Crystal & Symmetry & Theory & CIELAB lightness L* & a* (CIELAB colour) & Color parameter b* & CIELAB chroma C* \\
\hline
Sc-Mg compound Sc₂Mg & P3̄m1 & r2SCAN & 79 & 1 & -5 & 5 \\
cobalt copper phosphide CoCuP & P4/nmm & r2SCAN & 74 & 6 & 8 & 10 \\
Y2MgGeC & P4/mmm & r2SCAN & 74 & -2 & 4 & 5 \\
Fe-Au-Al compound Fe₂AuAl & I4/mmm & r2SCAN & 80 & 2 & 8 & 8 \\
Ta-Ru-Rh-Cu compound TaRuRhCu & F4̄3m & r2SCAN & 77 & 0.00 & -4 & 4 \\
La2PdAg & P21/m & r2SCAN & 74 & 1 & 4 & 4 \\
palladium copper silicide Pd₈CuSi₂ & C2/m & r2SCAN & 80 & 1 & 4 & 4 \\
cesium thallium bromide CsTl₂Br₄ & Cmcm & r2SCAN+rVV10 & 46 & 0.00 & 18 & 18 \\
Y2RuGe & P21/m & r2SCAN & 77 & 1 & 1 & 2 \\
Ni-Bi compound Ni₃Bi₄ & C2/m & r2SCAN & 82 & 2 & 3 & 4 \\
yttrium platinum silicide Y₃Pt₅Si & Imma & r2SCAN & 75 & 1 & 5 & 5 \\
Sc₃SbSe₂ & C2/c & r2SCAN & 61 & -2 & -4 & 4 \\
La6Ge2SiTe3 & C2/m & r2SCAN+rVV10 & 64 & -3 & -5 & 5 \\
Y-Au-Sn compound Y₃Au₂Sn₄ & C2/m & r2SCAN & 74 & 0.00 & 0.00 & 0.00 \\
AuY₈Te₄Se₃ & R3̄m & r2SCAN+rVV10 & 62 & 4 & 11 & 12 \\
AlCu₂GeTe₄ & I4̄2m & r2SCAN+rVV10 & 60 & 1 & -7 & 7 \\